Computed values

Crystal	Space group	Functional	Ta 5d PDOS per atom integrated over occupied states	Band center ε_5d − E_F of occupied Ta states [eV]	V 3d PDOS per atom integrated over occupied states	Band center ε_3d − E_F of occupied V states [eV]	Al 3p PDOS per atom integrated over occupied states	Band center ε_3p − E_F of occupied Al states [eV]
trigonal Ta3V8Al	P3m1	r2SCAN	4.1	-1.69	4.0	-1.41	2.6	-2.80